Simulation summary

HgCoNpO6 (P-31c) was studied in r2SCAN+U, where its E(VB) − E(VB−1) equals 0.00 eV.